At the r2SCAN level, Y2PtGeH (Amm2) shows a mean atomic volume of 18.2 Å^3/atom.